Computed values

r²SCAN+rVV10 predicts that the barium platinum bismuth antimonide Ba2Pt4BiSb3 (P-4m2) has a main component V_zz of the EFG tensor at Ba of 2.16 ×10²¹ V/m², an EFG asymmetry (Ba) of 0.33, a magnitude of C_Q(Ba) of 12.3 MHz, a highest pure quadrupole resonance frequency of barium of 6.28 MHz, a main component V_zz of the EFG tensor at Bi of -45.6 ×10²¹ V/m² and an EFG asymmetry (Bi) of 0.00.
DFT-HSE06 predicts that Ru3Ba6O12Cl2 (P-3m1) has a calculated band-gap energy of 1.80 eV.